DFT results

Experimentally, ZrO2 (phase not stated) has an electron affinity of 2.4 eV. Calculations on the monoclinic ZrO2(010) surface (7.8 Å film) with LDA yield an electron affinity of 1.8 eV.

Calculations on a 2D sheet of GaS (#186) (3 layers) with RPBE+D3 yield an electron affinity of 3.6 eV.

Calculations on the HgCd2S2Se(11-20) surface (#156) (8.5 Å film) with r2SCAN yield an electron affinity of 4.5 eV.

With PBEsol, we obtain for the (101) surface of Bi2O2Se (I4/mmm) (11.1 Å film) an electron affinity of 3.3 eV.

Calculations on a (0001) slab of Ba3GaN3 (about 8 Å thick (on the ordered crystal's own axes), with Al for the outermost Ga) with PW91 yield an electron affinity of 2.2 eV.

Calculations on the chalcopyrite MgGeP2(110) surface (8.2 Å film) with HSE06@PBE yield an electron affinity of 4.1 eV.

Calculations on a 2D sheet of Hf2ZrTi2S10 (#5) (1 layer) with rev-vdW-DF2 yield an electron affinity of 5.8 eV.

Calculations on the rock-salt MgSe(110) surface (#225) (7.8 Å film) with HSE06@PBE yield an electron affinity of 3.6 eV.

With r2SCAN, we obtain for the ZrCoBi(110) surface (#216) (11.0 Å film) an electron affinity of 3.8 eV.

With PBEsol, we obtain for a 2D sheet of InS an electron affinity of 4.5 eV.

With PBE, we obtain for the (010) surface of Ga5As4Sb (Cm) (8.3 Å film) an electron affinity of 3.8 eV.

Calculations on the wolframite-type ZnWO4(001) surface (7.5 Å film) with HSE06@PBE yield an electron affinity of 4.3 eV.

Calculations on the Cd4S3Se(010) surface (#8) (8.5 Å film) with PBE yield an electron affinity of 4.3 eV.

Calculations on the (10-10) surface of wurtzite SiGe (P63mc) (10.1 Å film, hydrogen-capped) with PBEsol yield an electron affinity of 3.6 eV.

When BN (cubic, F-43m) is measured, the electron affinity is -0.3 eV. Calculations on a sheet of BN (P-6m2) (3 layers) with LDA yield an electron affinity of 1.8 eV.

With PBE, we obtain for the (110) surface of GeSiO4 (I41md) (4.3 Å film) an electron affinity of 5.5 eV.

With HSEsol, we obtain for the NaZnP(100) surface (#129) (10.0 Å film) an electron affinity of 3.0 eV.

In the lab, Ta2O5 (phase not stated) shows an electron affinity of 3.3 eV. Calculations on the Ta2O5(100) surface (#65) (7.7 Å film) with PBEsol yield an electron affinity of 4.0 eV.

When SnO2 (P42/mnm) is measured, the electron affinity is 4.3 eV. Calculations on the rutile SnO2(100) surface (11.9 Å film) with PBEsol yield an electron affinity of 6.5 eV.

As measured, HfO2 (phase not stated) has an electron affinity of 2.7 eV. Calculations on the tetragonal HfO2(100) surface (5.4 Å film) with PBE yield an electron affinity of 2.2 eV.

With PBE+D3(BJ), we obtain for a 2D sheet of In3Ga3S2Se4 (#8) (1 layer) (remark: doubtful) an electron affinity of 4.2 eV.

Calculations on a 2D sheet of 1T-HfS2 (#164) (3 layers) with PBEsol yield an electron affinity of 5.4 eV.

Calculations on a sheet of ScTeCl (under +1% of biaxial strain in its plane) with HSE06 (remark: doubtful) yield an electron affinity of 3.2 eV.

With HSE06, we obtain for the KNaH2(110) surface (#123) (12.8 Å film) an electron affinity of 0.6 eV.